Calculated properties

Formula; System; Theory; Remark; ZPE(separated products) − ZPE(separated reactants) [eV]
hydroxylated bixbyite In2O3(111) (3.4 bridging OH nm⁻²); reaction O-H* + Ga(NMe2)3 → O-Ga(NMe2)2* + HNMe2 (first ligand exchange), surface cell area 1.78 nm²; r2SCAN+rVV10; the path is probably at a poor site; 0.04